{"compound": "GdNi5", "space_group": "P6/mmm", "method": "r²SCAN", "density [g/cm³]": 9.35, "cohesive energy [eV/atom]": 4.82, "states at Fermi level [per eV per atom]": 0.708, "expt.": "density = 9.07 g/cm³ (CaCu5 type, X-ray density from lattice constants)"}
{"compound": "IOF3", "space_group": "Cm", "method": "r2SCAN+rVV10", "density [g/cm³]": 4.45, "energy above competing phases [meV/atom]": 35, "cohesive energy [eV/atom]": 2.69}
{"compound": "I2P4S6", "space_group": "P1", "method": "r2SCAN+D4", "density [g/cm³]": 2.58, "energy above competing phases [meV/atom]": 78}
{"compound": "CeLiMg4", "space_group": "F-43m", "method": "PBE", "density [g/cm³]": 2.61, "energy above competing phases [meV/atom]": 119, "cohesive energy [eV/atom]": 1.92, "states at Fermi level [per eV per atom]": 1.60}
{"compound": "AlLuO3", "space_group": "Imma", "system": "spin-unpolarized", "method": "r²SCAN", "density [g/cm³]": 8.37, "cohesive energy [eV/atom]": 6.85, "expt.": "AlLuO3 (perovskite, Pnma): density = 8.3 g/cm³ (single crystal, Ce-activated)"}
{"compound": "BCrO3", "space_group": "Pnma", "method": "r2SCAN+U", "density [g/cm³]": 4.11}
{"compound": "B6Co2V", "space_group": "P6/mmm", "method": "r²SCAN", "density [g/cm³]": 5.58, "energy above competing phases [meV/atom]": 225, "cohesive energy [eV/atom]": 5.87, "states at Fermi level [per eV per atom]": 0.49}
{"compound": "AgC4Cl2Cs", "space_group": "P21/m", "method": "r2SCAN+rVV10", "density [g/cm³]": 4.04, "energy above competing phases [meV/atom]": 33, "cohesive energy [eV/atom]": 5.40, "states at Fermi level [per eV per atom]": 0.00}
{"compound": "IPtSe", "space_group": "P2/m", "method": "r2SCAN+D4", "density [g/cm³]": 8.27, "energy above competing phases [meV/atom]": 127, "states at Fermi level [per eV per atom]": 0.25}
{"compound": "pyrite-type OsSe2", "method": "r²SCAN", "density [g/cm³]": 10.84, "energy above competing phases [meV/atom]": -108, "cohesive energy [eV/atom]": 4.66, "expt.": "cohesive energy = 4.42 eV per atom (heats of formation)"}
{"compound": "BaCo4O7Sn", "space_group": "F-43m", "method": "r2SCAN+U", "density [g/cm³]": 5.95, "energy above competing phases [meV/atom]": 16}
{"compound": "BrClPd", "space_group": "P21/c", "method": "r2SCAN+rVV10", "density [g/cm³]": 5.03, "energy above competing phases [meV/atom]": 7, "cohesive energy [eV/atom]": 2.96}